| crystal | symmetry | case | functional | remark | result |
|---|---|---|---|---|---|
| LiTa3O8 | C2/c | W on Ta's site, site 8f at 0.24 0.09 0.75 | r2SCAN with HSE06 band edges | - | ZPL position for hole capture by a center of charge 0 4.17 eV; lattice relaxation energy for hole capture by the 0 charge state 1.05 eV; mean energy of the phonons coupled to hole capture by a centre of charge 0 83 meV; S (Huang–Rhys, lower bound) for h⁺ capture at q = 0 12.7; classical barrier ΔE_b for non-radiative hole capture in the 0 charge state 2.32 eV; luminescence band maximum for radiative capture of a hole by the defect with charge 0 3.12 eV |
| ferroelectric orthorhombic hafnia | - | Co interstitial defect (Co_i) | r2SCAN with HSE06 band edges | - | ZPL position for electron capture by a center of charge +2 3.50 eV |
| Ba2O8Sn3 | C2/m, #12 | Ba-on-Sn antisite defect (Ba_Sn), site 4h at 0 0.26 0.5 | r2SCAN with HSE06 band edges | further charges may be stable | ZPL position for electron capture by a center of charge -1 2.02 eV; lattice relaxation energy for electron capture by the -1 charge state 1.21 eV; mean phonon energy E_ph for capture of an electron by the -1 charge state 51 meV; lower-bound Huang-Rhys factor for capture of an electron by the defect with charge -1 23.9; classical barrier for nonradiative electron capture in the -1 charge state 0.14 eV; E_em (radiative e⁻ capture, initial charge -1) 0.81 eV |
| α-SrCN2 | Pnma | Si on N's site, site 4c at 0.42 0.25 0.32 | r2SCAN with HSE06 band edges | - | ZPL position for hole capture by a center of charge -1 2.55 eV; lattice relaxation energy for hole capture by the -1 charge state 0.79 eV; mean energy of the phonons coupled to hole capture by a centre of charge -1 63 meV; S (Huang–Rhys, lower bound) for h⁺ capture at q = -1 12.6; classical barrier ΔE_b for non-radiative hole capture in the -1 charge state 0.97 eV; luminescence band maximum for radiative capture of a hole by the defect with charge -1 1.76 eV |
| ZnInGaO4 | R3m | W on Ga's site | r2SCAN with HSE06 band edges | further charges may be stable | ZPL position for hole capture by a center of charge +2 2.27 eV; luminescence band maximum for radiative capture of a hole by the defect with charge +2 1.32 eV |
| Mg2ZnP2 | P3m1 | interstitial Mg | r2SCAN with HSE06 band edges | further charges may be stable | ZPL position for hole capture by a center of charge 0 1.10 eV; lattice relaxation energy for hole capture by the 0 charge state 0.32 eV; mean energy of the phonons coupled to hole capture by a centre of charge 0 25 meV; luminescence band maximum for radiative capture of a hole by the defect with charge 0 0.78 eV; PL FWHM (300 K, hole capture, initial charge 0) 0.31 eV |
| cubic barium zirconate | - | vanadium-on-Zr substitution | r2SCAN with HSE06 band edges | - | ZPL position for hole capture by a center of charge 0 2.56 eV; lattice relaxation energy for hole capture by the 0 charge state 0.95 eV; mean energy of the phonons coupled to hole capture by a centre of charge 0 70 meV; luminescence band maximum for radiative capture of a hole by the defect with charge 0 1.61 eV; PL FWHM (300 K, hole capture, initial charge 0) 0.65 eV |
| 2H-molybdenum disulphide | - | Cr interstitial defect (Cr_i) | HSE06 hybrid DFT | further charges may be stable | ZPL position for electron capture by a center of charge +2 1.04 eV; lattice relaxation energy for electron capture by the +2 charge state 0.07 eV; E_em (radiative e⁻ capture, initial charge +2) 0.97 eV; photoluminescence linewidth at room temperature for recombination of a conduction-band electron with the defect in charge state +2 0.14 eV |
| OS2Y2 | P2_1/c, #14 | S self-interstitial (S_i) | r2SCAN with HSE06 band edges | further charges may be stable | ZPL position for hole capture by a center of charge -2 2.16 eV; lattice relaxation energy for hole capture by the -2 charge state 0.90 eV; mean energy of the phonons coupled to hole capture by a centre of charge -2 32 meV; luminescence band maximum for radiative capture of a hole by the defect with charge -2 1.26 eV |
| ordered Ga0.25Al0.75P | P-43m, #215 | Ce-on-Ga substitution (Ce_Ga) | r2SCAN with HSE06 band edges | further charges may be stable | ZPL position for electron capture by a center of charge +1 1.73 eV; lattice relaxation energy for electron capture by the +1 charge state 0.20 eV; mean phonon energy E_ph for capture of an electron by the +1 charge state 44 meV; E_em (radiative e⁻ capture, initial charge +1) 1.54 eV; photoluminescence linewidth at room temperature for recombination of a conduction-band electron with the defect in charge state +1 0.26 eV |
| zinc-blende aluminum phosphide | F-43m, #216 | Ti-on-Al substitution (Ti_Al) | DD-RSH-CAM | - | ZPL position for electron capture by a center of charge +1 1.58 eV; lattice relaxation energy for electron capture by the +1 charge state 0.25 eV; mean phonon energy E_ph for capture of an electron by the +1 charge state 49 meV; E_em (radiative e⁻ capture, initial charge +1) 1.33 eV; photoluminescence linewidth at room temperature for recombination of a conduction-band electron with the defect in charge state +1 0.30 eV |
| zinc-blende gallium arsenide | F-43m, #216 | Ti-on-Ga substitution (Ti_Ga) | HSE06 hybrid DFT | - | ZPL position for electron capture by a center of charge +1 1.04 eV; lattice relaxation energy for electron capture by the +1 charge state 0.13 eV; mean phonon energy E_ph for capture of an electron by the +1 charge state 28 meV; E_em (radiative e⁻ capture, initial charge +1) 0.91 eV; photoluminescence linewidth at room temperature for recombination of a conduction-band electron with the defect in charge state +1 0.20 eV |
| diamond cubic silicon | - | Mn interstitial defect (Mn_i) | HSE06 hybrid DFT | - | ZPL position for electron capture by a center of charge +2 0.75 eV; lattice relaxation energy for electron capture by the +2 charge state 0.08 eV; mean phonon energy E_ph for capture of an electron by the +2 charge state 38 meV; E_em (radiative e⁻ capture, initial charge +2) 0.66 eV; photoluminescence linewidth at room temperature for recombination of a conduction-band electron with the defect in charge state +2 0.17 eV |
| corundum (aluminum oxide) | - | Hf-on-Al substitution (Hf_Al) | r2SCAN with HSE06 band edges | - | ZPL position for hole capture by a center of charge 0 6.82 eV; lattice relaxation energy for hole capture by the 0 charge state 1.12 eV; mean energy of the phonons coupled to hole capture by a centre of charge 0 89 meV; S (Huang–Rhys, lower bound) for h⁺ capture at q = 0 12.5; classical barrier ΔE_b for non-radiative hole capture in the 0 charge state 7.28 eV; luminescence band maximum for radiative capture of a hole by the defect with charge 0 5.70 eV |
| zinc-blende aluminum arsenide | F-43m, #216 | Ti-on-Al substitution (Ti_Al) | DD-RSH-CAM | - | ZPL position for electron capture by a center of charge +1 1.71 eV; lattice relaxation energy for electron capture by the +1 charge state 0.20 eV; mean phonon energy E_ph for capture of an electron by the +1 charge state 39 meV; E_em (radiative e⁻ capture, initial charge +1) 1.51 eV; photoluminescence linewidth at room temperature for recombination of a conduction-band electron with the defect in charge state +1 0.26 eV |